Calculations on a C atom (bonded to 3 H and C; one of 4 alike) of intact adsorbed Ti(OEt)4 on hydroxyl-terminated α-Al2O3(0001) at a bridging OH coverage of 15.3 nm⁻² (adsorption density 0.73 nm⁻²) with HSE06 ΔSCF on r2SCAN+rVV10 geometries (remark: its lab check passed, but had no case like this) yield a C 1s binding energy (referenced to the vacuum level of the adsorbate-free surface, calibrated to one measured line) of 289.63 eV.
With PBEsol ΔSCF on r2SCAN+rVV10 geometries, we obtain for a C atom (bonded to 2 H, N and C; C-N 1.46 Å, C-C 1.53 Å; one of 3 alike) of intact adsorbed Hf(NEtMe)4 on F-terminated m-HfO2(-111) (18.3 F nm⁻²) (adsorption density 0.76 nm⁻²) (remark: its lab check passed, but had no case like this; the surface is metastable, as it has a lower form; a bond of the surface opens) a C 1s binding energy (referenced to the vacuum level of the adsorbate-free surface, calibrated to one measured line) of 291.63 eV.